* Cu₆Mg₂B (Fm-3m): HSE06 formation energy 0.04 eV/atom
* ZnLi₂GeTe₄ (I-4): PBEsol+D3(BJ) (remark: doubtful: it includes the strain energy of another functional's geometry) formation energy -0.40 eV/atom
* Sr2TlInBr5Cl (P1): PBEsol formation energy -1.70 eV/atom
* CdLiRbS₂ (I-4m2): PET-OMat-S (machine-learned potential) formation energy -1.06 eV/atom
* TaCu2Al (P4/mmm): SG4 formation energy -0.02 eV/atom
* Cu2ZnGeSeS2Te (Cm): r2SCAN formation energy -0.42 eV/atom
* Ga₂S₂Se (I4₁md): PET-OMat-S (machine-learned potential) formation energy -0.65 eV/atom
* Rh₄Sb₃AsSe₄ (R3): r2SCAN+SOC formation energy -0.62 eV/atom